Calculated properties

A surface Al atom (bonded to 9 Al; level with the surface's top heavy atom; one of 16 alike) of clean Al(111) was studied in r2SCAN+rVV10, where its length of the shortest aluminum–aluminum bond equals 2.82 Å and its maximum bond distance r_max(Al–Al) equals 2.83 Å.